Computed values

LAK on r²SCAN geometries predicts that an O atom (bonded to 2 In and 2 Zn; 2.88 Å from the defect) at interstitial H (charge -1; as H on metal; nearest metals In at 1.9 Å, Zn at 1.9 Å, Zn at 2.5 Å, In at 3.2 Å and In at 3.3 Å) in amorphous InGaZnO₄ quenched at 3 K/ps (remark: such values missed their lab check; a learned potential made the glass; usually not the lowest form at this charge; includes a lasting rearrangement of the glass) has a quadrupole coupling C_Q of ¹⁷O of 3.32 MHz.